DFT results

[rev-vdW-DF2] Ru(chd) adsorbed on Al-terminated RuAl(100), chd: 1,3-cyclohexadiene (remark: this method missed its lab check): formation energy (against Ru(s), CH4(g) and H2(g)) = 5.42 eV
[HSE06] oxygen vacancy in amorphous indium–gallium–zinc oxide (In:Ga:Zn atomic ratio 1:2:1), mean over 4 sites with 2 Ga + 1 Zn around the O site, Fermi level at the conduction band minimum, against ½O2 (remark: a learned potential made the glass; not checked against measurements): formation energy (charge 0) = 3.69 eV
[RPBE//rev-vdW-DF2] SiH/t-WSi2(112) (Si-terminated) (remark: the same calculation in rev-vdW-DF2 missed its lab check): formation energy (against SiH4(g) and H2(g)) = 0.01 eV
[HSE06] O-site F dopant in amorphous InGaZnO (In/Ga/Zn = 1/4/1), at an O site originally bonded to Ga at 1.83 Å, Ga at 1.92 Å, Ga at 2.15 Å, Fermi level at the conduction band minimum, against ½F2 and ½O2 (remark: a learned potential made the glass; not checked against measurements; one site in one model): formation energy (charge +1) = -0.17 eV, formation energy (charge -1) = 0.62 eV
[r²SCAN+rVV10//rev-vdW-DF2] cyclo-CH2CH2CHCHCH_ads at the N/Ti-terminated TiN(100) surface (remark: the same calculation in rev-vdW-DF2 missed its lab check): formation energy (against CH4(g) and H2(g)) = 5.06 eV
[HSE06] interstitial H near the interface of SiO2 on the polar faces of GaN, 3.9 Å into the amorphous SiO2 from interface 2, the N face, (000-1), of GaN against SiO2, bonded to 1 O at charge +1, bonded to 1 Ga at charge -1, Fermi level at the VBM of GaN, against H2 molecules (remark: one site in one model; not checked against measurements): formation energy (charge +1) = -2.94 eV
[HISS] oxygen interstitial (O_i) in a-In-Ga-Zn-O with In:Ga:Zn = 3:1:2, at a site where it rests at charge 0 as a peroxide ion, with O bonded to In at 2.12 Å, In at 2.20 Å, and O bonded to Zn at 2.03 Å, In at 2.19 Å, In at 2.27 Å, Fermi level at the conduction band minimum, against ½O2 (remark: a learned potential made the glass; not checked against measurements, and a related check on crystals missed; a single hole may be bound too weakly; one site in one model): formation energy (charge -1) = -0.03 eV
[optB88-vdW//rev-vdW-DF2] Mo(CH2CCH2) adsorbate on Mo(321) (remark: the same calculation in rev-vdW-DF2 missed its lab check): formation energy (against Mo(s), CH4(g) and H2(g)) = 2.25 eV
[optB88-vdW//rev-vdW-DF2] cyclo[CH(O)CHCHCHCH] adsorbed on Rh(111) precovered with 9.9 O per nm², 1.01 nm² cell (remark: the same calculation in rev-vdW-DF2 missed its lab check on clean surfaces; the layer rearranges into a higher form than its reference, and a lower one may exist; the search may have missed a lower arrangement of the layer): formation energy (against H2O(g), CH4(g) and H2(g)) = 6.75 eV, change in adsorption energy from the clean surface (positive if weaker) = 1.93 eV
[rev-vdW-DF2] Ti(N(CH3)2)2 adsorbed on Si-terminated C54-TiSi2(111) (remark: this method missed its lab check): formation energy (against Ti(s), CH4(g), NH3(g) and H2(g)) = 1.28 eV
[HISS] a Si vacancy near the interface of Si4O5N2 on Si(001), 8.9 Å into the Si from interface 2, at a site bonded to 4 Si, Fermi level at the VBM of Si, against Si (remark: one site in one model; the defect moves or rebonds away from this site; not checked against measurements): formation energy (charge -2) = 7.00 eV
[optB88-vdW//rev-vdW-DF2] Si(CH3)(OC(CH3)(CHC(CH3)(O))) on Ir(111) (remark: the same calculation in rev-vdW-DF2 missed its lab check): formation energy (against CH4(g), SiH4(g), H2O(g) and H2(g)) = 1.82 eV
[r2SCAN] interstitial O2 molecule in a-GaZnO with Ga:Zn = 1:5, at a site beside a void where it rests at charge 0 as a triplet O2 molecule, with O bonded to no metal, and O bonded to Zn at 2.47 Å, Fermi level at the conduction band minimum, against O2 gas (remark: a learned potential made the glass; not checked against measurements, and a related check on crystals missed; without dispersion; one site in one model): formation energy (charge 0) = 0.57 eV, formation energy (charge -1) = 0.03 eV
[optB88-vdW//rev-vdW-DF2] SiFCH3 adsorbed on Si-terminated TaSi2(10-12) (remark: the same calculation in rev-vdW-DF2 missed its lab check): formation energy (against CH4(g), SiH4(g), HF(g) and H2(g)) = -1.46 eV
[rev-vdW-DF2] cyclo-C(CF3)CHC(CF3)OSiO adsorbed on Cu(111) (remark: this method missed its lab check): formation energy (against HF(g), CH4(g), H2O(g), SiH4(g) and H2(g)) = 8.38 eV
[RPBE//rev-vdW-DF2] RuO3(OH) adsorbate on Ru(10-11) (remark: the same calculation in rev-vdW-DF2 missed its lab check; a bond is so stretched that an adsorbate may be little more than its pieces): formation energy (against Ru(s), H2O(g) and H2(g)) = 1.26 eV
[optB88-vdW//rev-vdW-DF2] CH3N(CH)NH adsorbate on Pt(111) (remark: the same calculation in rev-vdW-DF2 missed its lab check): formation energy (against CH4(g), NH3(g) and H2(g)) = 2.99 eV
[rev-vdW-DF2] CH3NHCH adsorbate on Co(0001) (remark: this method missed its lab check): formation energy (against CH4(g), NH3(g) and H2(g)) = 1.75 eV
[DD-PBE0] Cl_O in low-density a-InGaZnO4 (5.53 g/cm³), at an O site originally bonded to Ga at 1.81 Å, Ga at 1.90 Å, In at 2.14 Å, Fermi level at the conduction band minimum, against ½Cl2 and ½O2 (remark: a learned potential made the glass; not checked against measurements; one site in one model; the ion has left its site, so it's more like an interstitial near a neutral vacancy): formation energy (charge -1) = 2.04 eV
[rev-vdW-DF2] Al(N(CH3)2)3Br* on Al-terminated Al3Ta(110) (remark: this method missed its lab check): formation energy (against Al(s), HBr(g), CH4(g), NH3(g) and H2(g)) = 0.70 eV
[r²SCAN+rVV10//rev-vdW-DF2] cyclo-CH2CH2CH2CHCHCH adsorbed on Ni(111) (remark: the same calculation in rev-vdW-DF2 missed its lab check): formation energy (against CH4(g) and H2(g)) = 4.88 eV
[HSE06] nitrogen vacancy (V_N) in the vicinity of the Si3N4/Si(001) interface, 4.3 Å into the amorphous Si3N4 from interface 2, at a site bonded to 3 Si, Fermi level at the VBM of Si, against N2 molecules (remark: one site in one model; not checked against measurements): formation energy (charge +1) = 4.38 eV, formation energy (charge 0) = 4.99 eV, formation energy (charge -1) = 6.42 eV
[HISS] O2 interstitial in amorphous In2O3, at a site beside a void where it rests at charge 0 as a triplet O2 molecule, with O bonded to no metal, and O bonded to no metal, Fermi level at the conduction band minimum, against O2 gas (remark: a learned potential made the glass; not checked against measurements, and a related check on crystals missed; without dispersion; one site in one model): formation energy (charge 0) = 0.88 eV, formation energy (charge -1) = -0.01 eV, formation energy (charge -2) = -0.19 eV
[HSE06 (relaxed in HSE06)] interstitial O in amorphous In-Ga oxide (In:Ga = 2:1), at a site where it rests at charge 0 as a peroxide ion, with O bonded to Ga at 1.98 Å, In at 2.30 Å, In at 2.32 Å, and O bonded to Ga at 2.13 Å, In at 2.13 Å, Fermi level at the conduction band minimum, against ½O2 (remark: a learned potential made the glass; not checked against measurements, and a related check on crystals missed; one site in one model): formation energy (charge 0) = 1.19 eV, formation energy (charge -1) = 0.75 eV, formation energy (charge -2) = -0.66 eV
[HSE06] O-site F dopant in amorphous InGaZnO (In/Ga/Zn = 1/1/2), at an O site originally bonded to Ga at 1.79 Å, Ga at 1.85 Å, Zn at 1.94 Å, Fermi level at the conduction band minimum, against ½F2 and ½O2 (remark: a learned potential made the glass; not checked against measurements; one site in one model): formation energy (charge +1) = -0.45 eV, formation energy (charge -1) = 1.04 eV
[HSE06] O-site N dopant in amorphous InGaZnO (In/Ga/Zn = 4/1/1), at an O site originally bonded to In at 2.08 Å, In at 2.12 Å, In at 2.13 Å, Fermi level at the conduction band minimum, against ½N2 and ½O2 (remark: a learned potential made the glass; not checked against measurements, and a related check on crystals missed; a single hole may be bound too weakly; one site in one model): formation energy (charge 0) = 4.40 eV
[HSE06] Cl_O defect in a-In-Ga-O (In/Ga = 1/2), at an O site originally bonded to Ga at 1.84 Å, Ga at 1.88 Å, In at 2.17 Å, Fermi level at the conduction band minimum, against ½Cl2 and ½O2 (remark: a learned potential made the glass; not checked against measurements; one site in one model; includes a lasting rearrangement of the glass): formation energy (charge -1) = 3.51 eV
[HISS] N_O defect in a-In-Ga-O (In/Ga = 1/5), at an O site originally bonded to Ga at 1.85 Å, Ga at 1.90 Å, Ga at 1.91 Å, Fermi level at the conduction band minimum, against ½N2 and ½O2 (remark: a learned potential made the glass; not checked against measurements, and a related check on crystals missed; a single hole may be bound too weakly; one site in one model): formation energy (charge 0) = 4.50 eV
[r2SCAN] N_O defect in a-Ga-Zn-O (Ga/Zn = 5/1), at an O site originally bonded to Ga at 1.87 Å, Ga at 1.93 Å, Ga at 1.95 Å, Fermi level at the conduction band minimum, against ½N2 and ½O2 (remark: a learned potential made the glass; not checked against measurements, and a related check on crystals missed; one site in one model): formation energy (charge +1) = 5.89 eV, formation energy (charge -1) = 3.57 eV
[HSE06] O-site Cl dopant in amorphous InGaZnO (In/Ga/Zn = 1/3/2), at an O site originally bonded to Ga at 1.85 Å, In at 2.09 Å, In at 2.09 Å, Fermi level at the conduction band minimum, against ½Cl2 and ½O2 (remark: a learned potential made the glass; not checked against measurements; one site in one model; in a larger cell the conduction band may take its electrons): formation energy (charge -1) = 3.22 eV
[r2SCAN] an interstitial N2 molecule in amorphous In-Zn oxide (In:Zn = 1:5), at a site beside a void where it rests at charge 0 as an N2 molecule, with N bonded to no metal, and N bonded to In at 2.57 Å, Fermi level at the conduction band minimum, against N2 gas (remark: a learned potential made the glass; not checked against measurements; without dispersion; one site in one model): formation energy (charge 0) = 0.96 eV
[RPBE//rev-vdW-DF2] CHCC adsorbed on the Si/Ti-terminated Ti5Si3(0001) surface (remark: the same calculation in rev-vdW-DF2 missed its lab check; its magnetic state may differ from rev-vdW-DF2's; the program warned about an electronic state): formation energy (against CH4(g) and H2(g)) = 3.83 eV